Simulation summary

Within PBE, Cu$_2$TlTe$_2$ (I4/mmm) (at a pressure of 1 GPa) is found to have a volume of 24.7 Å³ per atom. Within PBE, TiSi$_3$O$_8$ (P3m1) is found to have a volume of 19.0 Å³ per atom.